Computed values

BaPdAuGa2 (P4/nmm, tetragonal) by r2SCAN meta-GGA => density of states at the Fermi level 0.57 per eV per atom
CrPd9Sb2 (P4/mmm, tetragonal) by r2SCAN meta-GGA => density of states at the Fermi level 0.53 per eV per atom
Ni3Ti(PO4)4 (Pm, monoclinic) by r2SCAN+U => density of states at the Fermi level 0.086 per eV per atom
Sr3Ag8Al3 (C2/m) by r2SCAN meta-GGA => density of states at the Fermi level 0.42 per eV per atom
Mg3PdZn2 (Cmmm, orthorhombic) by r2SCAN meta-GGA => density of states at the Fermi level 0.28 per eV per atom
GdPd2Ge (Pnma, orthorhombic) by r2SCAN meta-GGA => density of states at the Fermi level 0.38 per eV per atom
Ca8Mg2Ag (C2/m, monoclinic) by r2SCAN meta-GGA => density of states at the Fermi level 1.12 per eV per atom
Li3Mn3VS8 (R-3m, rhombohedral) by r2SCAN meta-GGA => density of states at the Fermi level 0.45 per eV per atom
LaYAu4 (P4/mmm, tetragonal) by r2SCAN meta-GGA => density of states at the Fermi level 0.45 per eV per atom
Pu3Pd4 (R-3, rhombohedral) by r2SCAN meta-GGA => density of states at the Fermi level 0.80 per eV per atom
Y5Zr4Co4 (I4/m, tetragonal) by r2SCAN meta-GGA => density of states at the Fermi level 0.64 per eV per atom
TiRh5Ga2 (I4/mmm, tetragonal) by r2SCAN meta-GGA => density of states at the Fermi level 0.65 per eV per atom